Computed values

* CuTaMoO6 in R3: r2SCAN meta-GGA volume 12 Å³ per atom
* Li2ReO3 in No. 167: r2SCAN+rVV10 largest atomic moment 1.26 μB, magnetisation 0.00 T, lead of parallel spins over the best other order -309 meV per magnetic atom
* FeCrO3 in No. 36: r2SCAN+U largest atomic moment 3.84 μB, magnetisation 0.00 T, lead of parallel spins over the best other order -130 meV per magnetic atom
* Fe2O3(OH) in No. 1: r2SCAN+U volume 11 Å³ per atom
* Cs3Sr2Cl7 in I4/mmm: r2SCAN0 calculated band gap 7.3 eV
* Sc2Te in No. 129: GGA-PBE volume 23 Å³ per atom
* NiScF6 in R-3, element: Li: r2SCAN+U mean binding energy of Li in the voids 5.91 eV per atom, mean voltage on filling with Li 5.91 V, swelling on filling with Li 2.4 %, Li atoms taken up per formula unit 1, energy above rivals once filled with Li 32 meV per atom
* Ba2NiTcO6 in Fm-3m: HSE06 hybrid DFT largest atomic moment 1.75 μB, magnetisation 0.00 T, lead of parallel spins over the best other order -16 meV per magnetic atom
* Fe2In3Ga3S12 in No. 173: r2SCAN meta-GGA energy of formation -0.7 eV per atom
* LiNiMoCl6 in P2221, transition: Néel: PBE+U linear response Curie-Weiss temperature by linear response -218 K
* BaHfSe3 in Cmc21: r2SCAN+rVV10 mass that the first step gives off as Se 10.7 %
* Pt2SeCl2 in No. 44: r2SCAN+rVV10 net moment 0.0 μB per atom
* natisite-type lithium vanadyl silicate: r2SCAN meta-GGA shear modulus 67 GPa, Young's modulus 169 GPa
* LiTa2MoH6 in No. 12: r2SCAN meta-GGA shear modulus 44 GPa, Young's modulus 121 GPa
* KFe3VO7 in No. 143: r2SCAN meta-GGA volume 13 Å³ per atom
* KNiIO6 in P312: GGA-PBE energy of formation -0.7 eV per atom
* KVN2 in No. 122: r2SCAN meta-GGA energy of formation -1.0 eV per atom
* GaMoO(PO4)2 in P4cc: r2SCAN+U volume 13 Å³ per atom
* Li5BeZnGe2 in No. 156: r2SCAN meta-GGA energy of formation -0.3 eV per atom
* Cs2PdBr4F2 in I4/mmm: HSE06 hybrid DFT calculated least direct gap 2.01 eV
* Lu6NiPdSn in No. 71: r2SCAN meta-GGA density 10.26 g/cm³, energy above competing phases 30 meV/atom, cohesive energy 4.75 eV/atom, states at Fermi level 0.69 per eV per atom
* Eu2MgZn in Fm-3m: GGA-PBE bulk modulus 27 GPa
* BaZn(SeO3)2 in P21/m: GGA-PBE energy of formation -1.4 eV per atom
* CsBaNiO3 in P21/m: r2SCAN+U density 5.29 g/cm³, energy above competing phases 34 meV/atom